DFT results

We ran MACE-MPA-0 (machine-learned potential) on Co5Cu [No. 164] and found that its formation energy per atom is 0.04 eV atom⁻¹.

We ran DFT-PBE on HfTiSi2 [No. 31] (-1.5% (001) biaxial strain) and found that its mean atomic volume is 15.7 Å^3/atom.